| Formula | Symmetry | System | Functional | Remark | Result |
|---|---|---|---|---|---|
| SrMgPdSn2 | F222, #22 | - | PET-OMat-S (machine-learned potential) | - | maximum zone-centre vibrational frequency of the computational cell 256.1 cm^-1 |
| ScBiS2 | P1, #1 | - | r²SCAN | - | incompressibility 43 GPa |
| Sr2YAuO6 | Fm-3m, #225 | - | GGA-PBEsol | - | G_H 62.08 GPa; VRH-averaged elastic modulus E 163.1 GPa; c11 321.6 GPa; c12 58.03 GPa; c44 35.49 GPa |
| CdLuNO | Pmma, #51 | - | r²SCAN | doubtful | directionally averaged hole effective mass (harmonic mean) 0.700 m_0 |
| Hf2PdSi2 | Immm, #71 | 4.5 GPa | PET-OMat-S (machine-learned potential) | without LO-TO splitting | highest optical phonon frequency at Γ 455 cm^-1 |
| Sr3Li2Mg2P4 | P-3m1, #164 | - | HSE | - | volume 22.5 Å3/atom |
| Sr2CaAlN3 | P4/mmm | - | SevenNet-l3i5 (machine-learned potential) | without LO-TO splitting | highest optical phonon frequency at Γ 1020 cm^-1 |
| HfSeH2 | R3m, #160 | - | MACE-MPA-0 (machine-learned potential) | - | volume 11.9 Å3/atom |